First-principles data

- ScZrAs2 in I41/amd, no. 141: DFT-r2SCAN position of the reflectivity dip 750 nm, reflectance R(λ_dip) 33 %
- K2AgPS4 in P-1, no. 2: r2SCAN+rVV10 Bader volume averaged over K sites 21.6 Å³, Bader volume averaged over Ag sites 21.6 Å³, Bader volume averaged over P sites 10.4 Å³, Bader volume averaged over S sites 31.0 Å³